DFT results

At the HSE06 level, the point defect Cu_Co in tetragonal CoSr2O2Cl2 [I4/mmm] (1 of 5 replaced) (remark: doubtful) shows a net spin moment of the cell of 11 μB and a largest spin moment on one atom of 2.666 μB.

According to r2SCAN, the neutral point defect V_In (site 4 of 4) in monoclinic Al2GaIn4N7 [Cm] (28-atom supercell) has a net spin moment of the cell of 3 μB and a largest spin moment on one atom of 0.677 μB.

According to r2SCAN, the point defect Ba_Fr in rhombohedral Fr2HCl [R-3m] (1 of 14 replaced) (remark: doubtful: the moment doesn't fit the electron count, so bands are partly filled on this k-mesh) has a net spin moment of the cell of 0.750 μB and a largest spin moment on one atom of 0.016 μB.

At the HISS level, the point defect As_Te in tetragonal HgCdMg2Te4 [I-4] (1 of 16 replaced) (remark: doubtful) shows a net spin moment of the cell of 1 μB.

According to LDA, the neutral point defect Te_Zn (site 5 of 8) in trigonal Zn8S5Se2Te [P3m1] (48-atom supercell) has a net spin moment of the cell of 0.000 μB and a largest spin moment on one atom of 0.000 μB.

According to r2SCAN, Se substituting for I (site 2 of 2) in Cs4AgI3 [Cmmm] (1 in 12) has a net spin moment of the cell of 1 μB and a largest spin moment on one atom of 0.407 μB.

At the PBEsol level, the neutral point defect V_Ni (next to 4 N) in tetragonal NiRbC2N2Br [I4/mmm] (28-atom supercell) (remark: doubtful: the moment doesn't fit the electron count, so bands are partly filled on this k-mesh) shows a net spin moment of the cell of 1 μB and a largest spin moment on one atom of 0.400 μB.

According to r²SCAN-L, Sc substituting for V in scheelite-type YVO4 [I41/a] (1 in 4) has a net spin moment of the cell of 2 μB and a largest spin moment on one atom of 0.513 μB.

At the PBEsol level, Ru substituting for In (site 1 of 4) in In2AlP2As [P3m1] (1 in 16) (remark: doubtful) shows a net spin moment of the cell of 0.334 μB and a largest spin moment on one atom of 0.119 μB.

At the vdW-DF level, the point defect S_Br (site 2 of 2) in orthorhombic Cs5HBr4 [Fmmm] (1 of 12 replaced) (remark: doubtful: the moment doesn't fit the electron count, so bands are partly filled on this k-mesh) shows a net spin moment of the cell of 0.770 μB and a largest spin moment on one atom of 0.635 μB.

According to AM05, the point defect Bi_Sb in rhombohedral Mn2La3Sb3O14 [R-3m] (1 of 6 replaced) has a net spin moment of the cell of 18 μB and a largest spin moment on one atom of 4.417 μB.

According to PBEsol+D3(BJ), As substituting for O in rock-salt SrO [Fm-3m] (1 in 16) (remark: doubtful) has a net spin moment of the cell of 1 μB.

At the PBEsol level, Cr substituting for Al in double perovskite Sr2AlTaO6 [Fm-3m] (1 in 4) shows a net spin moment of the cell of 2.999 μB and a largest spin moment on one atom of 2.582 μB.

At the r²SCAN+rVV10 level, the neutral point defect N_i in hexagonal Fe3LaGe2 [P6_3/mmc] (36-atom supercell) (remark: doubtful) shows a net spin moment of the cell of 41.9 μB.

According to PBEsol, a neutral Al vacancy (next to 4 P) in Ga3Al3P4As2 [Cm] (36-atom cell) (remark: doubtful) has a net spin moment of the cell of 0.257 μB and a largest spin moment on one atom of 0.050 μB.

At the LDA level, the neutral point defect V_I (next to 2 Ga and 1 Y) in monoclinic GaYI4 [C2/m] (36-atom supercell) (remark: doubtful) shows a net spin moment of the cell of 0.491 μB and a largest spin moment on one atom of 0.186 μB.